{"compound": "the reaction CH3C(C)C* → CH3CC* + C* on Rh(111)", "method": "rev-vdW-DF2", "remark": "not checked against measurements", "ΔE of reaction with adsorbates at infinite separation [eV]": 0.06}
{"compound": "bare tungsten(110)", "system": "reaction MoCl5 → MoCl4* + Cl* at a full inhibitor layer of 1-hexene (bound by BuCHCH2 → C6H11* + ½ H2; 3.4 per nm²), less one molecule per cell,, 1.48 nm² periodic slab model", "method": "optB88-vdW//r2SCAN+rVV10", "remark": "not checked against measurements; the inhibitors move aside, over an unknown barrier", "reaction energy to the adsorbed products, relative to the separated reactants [eV]": -2.54}
{"compound": "dissociation step *AlH(CH₃) → *AlH + *CH₃ on the Al-terminated (001) facet of theta-phase CuAl₂", "method": "RPBE//rev-vdW-DF2", "remark": "this method puts whole depositions too far uphill", "ΔE of reaction with adsorbates at infinite separation [eV]": 0.24}
{"compound": "reaction Ru(acac)2(CO)2* → Ru(acac)2(CO)* + CO* on Ru/Si-terminated CsCl-type RuSi(110)", "system": "acac: acetylacetonate", "method": "r2SCAN+rVV10//rev-vdW-DF2", "remark": "this method puts whole depositions too far uphill", "ΔE of reaction with adsorbates at infinite separation [eV]": -1.53}